Computed values

Rh in No. 225, unsupported (110) film with a thickness of 1.21 nm, made, 9-atomic-layer slab, ordered O adsorption on the top side at a coverage of 9.8 × 10¹⁴ atoms/cm² by PBEsol on rescaled r2SCAN geometries (remark: not checked against measurements) -> oxygen adsorption energy ΔE_ads per adatom (referenced to ½ O2, negative if favorable, without zero-point correction) -1.84 eV
Al3Sc in Pm-3m, free-standing 1.89 nm thick (111) film, 8 atomic layers, with 3.5 O atoms/nm² adsorbed in an ordered layer on the top face by RPBE on rescaled r2SCAN geometries (remark: not checked against measurements) -> oxygen adsorption energy ΔE_ads per adatom (referenced to ½ O2, negative if favorable, without zero-point correction) -4.23 eV